Compound & Case & Functional & Remark & log K value for the reaction at 25 °C \\
\hline
the aqueous equilibrium [Sb(OH)6]⁻ + C2H4O2 ⇌ [Sb(C2H3O2)(OH)5]⁻ + H2O & ligand, in any protonation state: acetate & r2SCAN-D4/SMD//B3LYP-D4 with 12 explicit outer waters & not checked against measurements, and ωB97M-V/SMD's mean absolute error on binding constants is 2.5 log units & 1.4 \\